PBE0-D3(BJ)/SMD//B3LYP-D4 predicts that the reaction of the OH⁻ anion with GeCl(OH)2–OGeH3 (model compound for GeO2) that cleaves the Ge–O linkage in water (3 further explicit waters, etchant at 1 mol/L, associative path) (remark: this method missed its lab check) has a relative Gibbs energy of the post-reaction complex (25 °C, separated reactants as zero) of -33.5 kJ/mol.
PBE0-D3(BJ)/SMD//B3LYP-D4 gives the breaking of the Ti-O bond in a cluster model of TiO2, TiF3-OTi(OH)3, on reaction with H3PO4 in the aqueous phase (3 further explicit waters, etchant at 1 mol/L, a path on which the metal first binds the new group) (remark: this method missed its lab check; includes the metal's uptake of water; the metal may hold too few waters; forms with a further bridge, which can be much lower, were left out) a relative Gibbs energy of the post-reaction complex (25 °C, separated reactants as zero) of -3.1 kJ/mol.